Q: What does HSE06 with spin-orbit coupling give for orthorhombic germanium selenide (Cmcm)?
A: The computed VBM–CBM gap is 0.78 eV.
As measured, GeSe (orthorhombic, Pnma) has a band gap of 1.1 eV (indirect).

Task: estimate the r2SCAN+rVV10 result for tetragonal MgZnGe2P4 (I-4).
Answer: density ρ 3.58 g/cm³, decomposition energy (negative if stable) 21 meV/atom and E_coh 3.55 eV atom⁻¹

Q: What does DFT-HSE06 give for monoclinic boron monosulfide (P2/m)?
A: The computed VBM–CBM gap is 2.62 eV.
As measured, BS (rhombohedral (r-BS), R-3m) has an optical gap of 3.1 eV (powder, absorption onset at 400 nm, p-type, UV-vis absorption).

Q: What does DFT-r2SCAN give for Mg2BC (P63/mmc)?
A: The average volume per atom is 11.5 Å³/atom.

Q: What does DFT-r2SCAN give for hexagonal MgBeAl3B7 (P-6m2)?
A: The ΔE_f is -0.01 eV atom⁻¹.

Q: What does DFT-r2SCAN give for triclinic Sc15Sb17S48 (P1)?
A: The bulk modulus is 53 GPa.

Task: estimate the r2SCAN+rVV10 result for rhombohedral cesium hexafluorotantalate(12-32) (R-3).
Answer: surface energy 0.24 J/m^2

Task: estimate the r2SCANh result for rhombohedral CdGa30P30S (R3).
Answer: computed E_g^SOC 2.29 eV, density ρ 4.17 g/cm³ and decomposition energy (negative if stable) 14 meV/atom

Q: What does strained cells' levels (r2SCAN, without spin-orbit coupling) give for monoclinic Hg3W4Mo2Se12 (C2/m) (temperature: 600, bands: hse06, carriers: electrons, doping: 19)?
A: The electron DP constant is 2.0 eV.

Task: estimate the DFT-HSE06 result for cubic Cs2Pb2O3 (I213).
Answer: computed VBM–CBM gap 2.51 eV

Q: What does r2SCAN+rVV10 give for the (001) surface of NaZn2Cr2O10H3 (C2/m) (no spin)?
A: The surface energy is 0.79 J/m^2.

Q: What does r2SCANh give for triclinic BaTaNbO6 (P-1)?
A: The net magnetization is 0.00 Bohr magnetons per atom.

Q: What does DFT-r2SCAN give for rhombohedral BaNi3P7(12-32) (R3m)?
A: The surface energy is 0.35 J/m^2.

Task: estimate the DFT-r2SCAN result for Ag2Be17S18 (P-421m).
Answer: ΔE_f -1.10 eV atom⁻¹

Q: What does r2SCAN+U give for rhombohedral CuBe4O4F (R-3m) (temperature: 300, grain: 20)?
A: The phonon thermal conductivity in the c direction at 300 K from the BTE with r2SCAN+U force constants is 41.00 W/(m·K).

Q: What does DFT-HSE06 give for Ge5Si11 (P1)?
A: The computed lowest direct bandgap is 1.41 eV.